monoclinic Sr₂ZnMoO₆(011) [P2₁/c] was studied in r2SCAN meta-GGA, where its surface energy equals 1.04 J/m².
monoclinic C₂H₆N₄S₂(111̄) [C2/c] was studied in r²SCAN+rVV10, where its surface energy equals 0.22 J/m².
Within DFT-LDA, the (211) surface of TiPtZn2 [Fm-3m] is found to have a surface energy of 1.75 J/m².
monoclinic Gd₂GeO₅(201̄) [P2₁/c] was studied in r2SCAN meta-GGA (remark: perhaps lowered by a distortion), where its surface energy equals 0.85 J/m².
The (111) surface of La7Cu16ScO32 [C2] was studied in r2SCAN meta-GGA (remark: may be polar), where its surface energy equals 1.29 J/m².
monoclinic Tl₂HfSe₃(001) [P2₁/m] was studied in r²SCAN+rVV10, where its surface energy equals 0.25 J/m².
orthorhombic Fe₃GaAl₂(013) [Pmmm] was studied in r2SCAN meta-GGA, where its surface energy equals 1.83 J/m².
The (130) surface of Al2Se3 [Cc] was studied in r2SCAN meta-GGA, where its surface energy equals 0.49 J/m².
Within r2SCAN meta-GGA, the (100) surface of Co3AlSi5 [C2/c] (no spin) is found to have a surface energy of 1.86 J/m².
The (10-11) surface of ScTaN2 [P63/mmc] was studied in r²SCAN+rVV10, where its surface energy equals 3.05 J/m².
The (001) surface of Cu2HgSnSe3S [Cm] was studied in r2SCAN meta-GGA, where its surface energy equals 0.29 J/m².
Within r2SCAN meta-GGA, monoclinic CaV₂O₆(201̄) [C2/m] is found to have a surface energy of 0.62 J/m².